Task: estimate the HSE06 on r2SCAN geometries result for a Ga atom (bonded to 4 O; 3.35 Å from the defect) at an O vacancy holding one H (charge -1; as H on metal; the missing O was bonded to 1 In and 2 Ga; nearest metals Ga at 1.4 Å, Ga at 1.6 Å, In at 2.4 Å, Ga at 2.8 Å and Ga at 3.4 Å) in amorphous In-Ga-O with In:Ga = 1:5 (remark: such values missed their lab check; a learned potential made the glass; metals trap two of the electrons, and in HSE06 such forms are almost never as stable as charge +1).
Answer: ⁷¹Ga quadrupolar coupling constant C_Q -15.1 MHz